{"formula": "cubic AsIn", "sg": "F-43m, no. 216", "case": "under uniaxial tension along [210], all other stress components relaxed", "xc": "DFT-r2SCAN", "bond distance r_In–As (bond with the largest elongation, ε_tensile = 12.5%) [Å]": 2.748, "bond distance r_In–As (bond with the largest elongation, ε_tensile = 15%) [Å]": 2.776, "bond distance r_In–As (bond with the largest elongation, ε_tensile = 17.5%) [Å]": 2.804, "bond distance r_In–As (bond with the largest elongation, ε_tensile = 20%) [Å]": 2.833, "bond distance r_In–As (bond with the largest elongation, ε_tensile = 22.5%) [Å]": 2.859, "bond distance r_In–As (bond with the largest elongation, ε_tensile = 24%) [Å]": 2.875}